First-principles data

Q: What does r²SCAN+rVV10 give for GeS [P3m1]?
A: The bulk-to-shear modulus ratio is 1.52, the longitudinal wave velocity is 3.64 km s⁻¹, the transverse acoustic velocity is 2.16 km s⁻¹, the mean sound velocity v$_m$ is 2.39 km s⁻¹, the θ$_D$ is 247 K and the κ$_{ph}$,min is 0.54 W m⁻¹ K⁻¹.

Q: What does r²SCAN+rVV10 give for PO$_2$F [P2$_1$2$_1$2$_1$]?
A: The bulk-to-shear modulus ratio is 1.36, the longitudinal wave velocity is 4.26 km s⁻¹, the transverse acoustic velocity is 2.60 km s⁻¹, the mean sound velocity v$_m$ is 2.87 km s⁻¹, the θ$_D$ is 372 K and the κ$_{ph}$,min is 1.0 W m⁻¹ K⁻¹.

Q: What does DFT (r2SCAN) give for half-Heusler MnPdSb [F$\bar{4}$3m] (remark: metallic, and in good metals electrons carry most of the heat)?
A: The bulk-to-shear modulus ratio is 3.50, the longitudinal wave velocity is 4.24 km s⁻¹, the transverse acoustic velocity is 1.93 km s⁻¹, the mean sound velocity v$_m$ is 2.17 km s⁻¹, the θ$_D$ is 239 K and the κ$_{ph}$,min is 0.61 W m⁻¹ K⁻¹.

Q: What does DFT (r2SCAN) give for MnRu$_4$Ga$_3$ [I4/mmm] (remark: metallic, and in good metals electrons carry most of the heat)?
A: The bulk-to-shear modulus ratio is 1.95, the longitudinal wave velocity is 6.04 km s⁻¹, the transverse acoustic velocity is 3.33 km s⁻¹, the mean sound velocity v$_m$ is 3.72 km s⁻¹, the θ$_D$ is 466 K and the κ$_{ph}$,min is 1.3 W m⁻¹ K⁻¹.

Q: What does r²SCAN+rVV10 give for (O$_2$)RhF$_6$ [P$\bar{1}$] (remark: metallic, and in good metals electrons carry most of the heat)?
A: The bulk-to-shear modulus ratio is 1.80, the longitudinal wave velocity is 2.79 km s⁻¹, the transverse acoustic velocity is 1.58 km s⁻¹, the mean sound velocity v$_m$ is 1.75 km s⁻¹, the θ$_D$ is 220 K and the κ$_{ph}$,min is 0.59 W m⁻¹ K⁻¹.

Task: estimate the DFT (r2SCAN) result for Mg$_2$CrTaN$_4$ [P2/m].
Answer: bulk-to-shear modulus ratio 1.30, longitudinal wave velocity 7.85 km s⁻¹, transverse acoustic velocity 4.84 km s⁻¹, mean sound velocity v$_m$ 5.34 km s⁻¹, θ$_D$ 739 K and κ$_{ph}$,min 2.1 W m⁻¹ K⁻¹

Q: What does DFT (r2SCAN) give for ordered TiTa$_{0.8}$Nb$_{0.2}$ [C2/m] (remark: metallic, and in good metals electrons carry most of the heat)?
A: The bulk-to-shear modulus ratio is 3.87, the longitudinal wave velocity is 4.37 km s⁻¹, the transverse acoustic velocity is 1.92 km s⁻¹, the mean sound velocity v$_m$ is 2.17 km s⁻¹, the θ$_D$ is 247 K and the κ$_{ph}$,min is 0.67 W m⁻¹ K⁻¹.

Q: What does DFT (r2SCAN) give for NaSr3RhO6 [R-3c]?
A: The bulk-to-shear modulus ratio is 1.97, the longitudinal wave velocity is 5.74 km s⁻¹, the transverse acoustic velocity is 3.16 km s⁻¹, the mean sound velocity v$_m$ is 3.52 km s⁻¹, the θ$_D$ is 435 K and the κ$_{ph}$,min is 1.2 W m⁻¹ K⁻¹.

Task: estimate the DFT (r2SCAN) result for Sr$_2$Ir$_3$PdGe$_4$ [P$\bar{4}$m2] (remark: metallic, and in good metals electrons carry most of the heat).
Answer: bulk-to-shear modulus ratio 4.56, longitudinal wave velocity 4.02 km s⁻¹, transverse acoustic velocity 1.66 km s⁻¹, mean sound velocity v$_m$ 1.88 km s⁻¹, θ$_D$ 209 K and κ$_{ph}$,min 0.57 W m⁻¹ K⁻¹

Q: What does DFT (r2SCAN) give for SmRuAsO [P4/nmm] (remark: metallic, and in good metals electrons carry most of the heat)?
A: The bulk-to-shear modulus ratio is 2.14, the longitudinal wave velocity is 4.68 km s⁻¹, the transverse acoustic velocity is 2.51 km s⁻¹, the mean sound velocity v$_m$ is 2.80 km s⁻¹, the θ$_D$ is 324 K and the κ$_{ph}$,min is 0.82 W m⁻¹ K⁻¹.

Task: estimate the DFT (r2SCAN) result for Ca$_3$Cu$_6$Si$_2$ [Im$\bar{3}$m] (remark: metallic, and in good metals electrons carry most of the heat).
Answer: bulk-to-shear modulus ratio 1.76, longitudinal wave velocity 5.30 km s⁻¹, transverse acoustic velocity 3.01 km s⁻¹, mean sound velocity v$_m$ 3.35 km s⁻¹, θ$_D$ 391 K and κ$_{ph}$,min 0.97 W m⁻¹ K⁻¹

Task: estimate the r²SCAN+rVV10 result for C$_6$H$_8$CdN$_{10}$O$_4$ [C2/c].
Answer: bulk-to-shear modulus ratio 2.81, longitudinal wave velocity 3.78 km s⁻¹, transverse acoustic velocity 1.86 km s⁻¹, mean sound velocity v$_m$ 2.08 km s⁻¹, θ$_D$ 286 K and κ$_{ph}$,min 0.89 W m⁻¹ K⁻¹

Task: estimate the DFT (r2SCAN) result for Ta$_{14}$NbMo [Cmmm] (remark: metallic, and in good metals electrons carry most of the heat).
Answer: bulk-to-shear modulus ratio 3.10, longitudinal wave velocity 4.30 km s⁻¹, transverse acoustic velocity 2.04 km s⁻¹, mean sound velocity v$_m$ 2.30 km s⁻¹, θ$_D$ 262 K and κ$_{ph}$,min 0.68 W m⁻¹ K⁻¹

Task: estimate the DFT (r2SCAN) result for CaRh$_2$Al$_3$ [Cmcm] (remark: metallic, and in good metals electrons carry most of the heat).
Answer: bulk-to-shear modulus ratio 2.31, longitudinal wave velocity 5.54 km s⁻¹, transverse acoustic velocity 2.90 km s⁻¹, mean sound velocity v$_m$ 3.25 km s⁻¹, θ$_D$ 368 K and κ$_{ph}$,min 0.92 W m⁻¹ K⁻¹

Task: estimate the DFT (r2SCAN) result for Sc$_3$HfC$_2$Se$_2$ [P3m1] (remark: metallic, and in good metals electrons carry most of the heat).
Answer: bulk-to-shear modulus ratio 1.37, longitudinal wave velocity 6.45 km s⁻¹, transverse acoustic velocity 3.93 km s⁻¹, mean sound velocity v$_m$ 4.34 km s⁻¹, θ$_D$ 510 K and κ$_{ph}$,min 1.2 W m⁻¹ K⁻¹

Q: What does r²SCAN+rVV10 give for NdYbSe$_3$ [Cmcm]?
A: The bulk-to-shear modulus ratio is 2.47, the longitudinal wave velocity is 3.80 km s⁻¹, the transverse acoustic velocity is 1.95 km s⁻¹, the mean sound velocity v$_m$ is 2.18 km s⁻¹, the θ$_D$ is 219 K and the κ$_{ph}$,min is 0.49 W m⁻¹ K⁻¹.